crystal, space group, functional, real permittivity ε′ at 633 nm, imaginary part of the relative permittivity at 633 nm
TiNbSnC, P63mc, DFT-r2SCAN, 3.8, 15
NbVSe4, P-6m2, r2SCAN+rVV10, 10, 10
ScZn2, P6_3/mmc, DFT-r2SCAN, -5.8, 14
Ti2Zn5Si, Pbam, DFT-r2SCAN, 4.3, 20
Zr8C4N3, C2/m, DFT-r2SCAN, -0.19, 16
ScRuSn4, I4/mcm, DFT-r2SCAN, 6.4, 24
Pd6In5Sn, Cmmm, DFT-r2SCAN, -6.2, 11
Sc2PtSi2, P4/mbm, DFT-r2SCAN, 9.6, 18
Lu7Te, Cmcm, DFT-r2SCAN, 0.37, 18
Ca4AuIn3, P4/mmm, DFT-r2SCAN, -8.4, 8.6
AgSn5, Cmmm, DFT-r2SCAN, -32, 26
Ba2Zn7In, P-4m2, DFT-r2SCAN, -11, 20